First-principles data

Mg₂Zn₂SSe₃ [Cm]
functional: GGA-PBEsol
a-axis length: 6.971 angstrom
unit cell dimension b: 4.027 angstrom
cell length c: 13.49 angstrom
density: 3.992 g/cm3
average nearest-neighbour interatomic distance: 2.454 angstrom
average bond length from S to its 4 closest atoms: 2.424 angstrom

Cu2CdSnS4 [Pmn21]
functional: evGW0@r²SCAN
remark: doubtful
calculated largest Eg near the Fermi energy: 0.318 eV
measured: Cu2CdSnS4 (stannite, I-42m): band gap 1.29 eV (direct)

TeAsCl [P3m1], two-dimensional crystal, 3 layers
functional: HISS
calculated Eg: 0.00 eV

TaNb2Mo8 [C2/m]
functional: r2SCAN meta-GGA
average bond length from Mo to its 8 closest atoms: 2.755 angstrom

Ta4Co3 [P6/mmm], neutral B interstitial, 28-atom cell
functional: HSE06 hybrid DFT
electronic DOS in a window of about ±0.4 eV centered on the Fermi energy: 0.525 states/eV per atom

In3S4 [I41/amd]
functional: r2SCAN meta-GGA
remark: doubtful: the k-mesh, or the interpolation on it, may be too coarse
a-axis length: 7.834 angstrom
cell length c: 10.98 angstrom

(112̄0) Sc₂SeS surface [P6₃/mmc], 7.3 Å film
functional: HSE06 hybrid DFT
electronic DOS in a window of about ±0.4 eV centered on the Fermi energy: 0.458 states/eV per atom

scandium indium aluminum nitride Sc₅In₂AlN₈ [C222]
functional: HSE06 hybrid DFT
calculated largest Eg near the Fermi energy: 1.917 eV
calculated energy separation between the highest filled and lowest empty states: 1.917 eV

Ga₇N₂P₂As₃ [P1], N_P× defect (site 1 of 2), 28-atom cell
functional: DD-RSH-CAM
calculated largest Eg near the Fermi energy: 0.692 eV
calculated energy separation between the highest filled and lowest empty states: 0.692 eV

FePtPdNi [R3m]
functional: EAM (force field)
min. optical phonon freq. at Γ (imag. as negative): 57.26 cm⁻¹

intermetallic PtAuAgZn [P4mm]
functional: HSE06 hybrid DFT
calculated Eg: 0.00 eV

intermetallic Y₈RuCu₂, (110)-oriented slab, about 10 Å thick (on the ordered crystal's own axes), with La for the outermost Y
functional: GGA-PBEsol
average nearest-neighbour interatomic distance: 2.720 angstrom
separation of the outermost nuclei along the surface normal: 9.120 angstrom
nearest-neighbor distance between a substituted site and the rest of the film: 2.464 angstrom

Na₂TlSbI₆ [R3], V_Na× defect (site 1 of 2), 30-atom cell
functional: r²SCAN+D4
remark: doubtful: the moment doesn't fit the electron count, so bands are partly filled on this k-mesh
net spin magnetic moment per cell: 0.556 Bohr magnetons
maximum local spin moment: 0.099 Bohr magnetons

InGa₃As₃Sb [R3m], Cd_Ga defect (site 1 of 3), 1 in 12
functional: DFT-LDA
electronic DOS in a window of about ±0.4 eV centered on the Fermi energy: 0.096 states/eV per atom

intermetallic Ca₃Ni₂Sn₄ [C2/m]
functional: DFT-LDA
remark: doubtful: it includes the strain energy of another functional's geometry
E_f: -0.58 eV/atom

(001) Ba₂GeO₄ surface [I4/mmm], 6.5 Å film
functional: HSE06 hybrid DFT
E_vac − E_CBM: 0.75 eV

scandium sulfide Sc₃S₄ [Cmmm]
functional: BEEF-vdW
E_f: -2.01 eV/atom

Co5Al [P-62m]
functional: r2SCAN meta-GGA
remark: doubtful
single-crystal elastic constant C44: 72.59 GPa
polycrystalline Poisson's ratio ν (Hill average): 0.327
longitudinal sound velocity vl (polycrystalline): 6.174 km/s
transverse wave speed cT in a polycrystalline solid: 3.132 km/s
Debye characteristic temperature from elastic data: 468.6 K

intermetallic TiNb₃ [Fm3̄m]
functional: MACE-MPA-0 (machine-learned potential)
E_f: 0.02 eV/atom

hafnium nickel phosphide Hf₂NiP [P1̄], As_P defect, 1 in 8
functional: r2SCAN meta-GGA
electronic DOS in a window of about ±0.4 eV centered on the Fermi energy: 0.572 states/eV per atom

strontium magnesium antimonide Sr₂Mg₂Sb₃ [P1̄], V_Sb× defect (3-fold site), 28-atom cell, from the pure elements
functional: PET-OMat-S (machine-learned potential)
E_form: 2.46 eV

AgHg2AlTe4 [I-42m]
functional: GAM
VRH shear modulus G: 12.84 GPa
E_Hill: 33.57 GPa
single-crystal elastic constant C11: 40.57 GPa
single-crystal elastic constant C12: 22.90 GPa
single-crystal elastic constant C13: 23.88 GPa

Fe3PtNi2, (110) film, about 7 Å thick (on the ordered crystal's own axes), with Ru for the outermost Fe
functional: GGA-PBEsol
net spin moment: 1.20 μB per atom

Hf₂TiSe₂Te₄ [C2/m]
functional: r²SCAN+D3(BJ)
average spacing between neighboring layers: 6.661 angstrom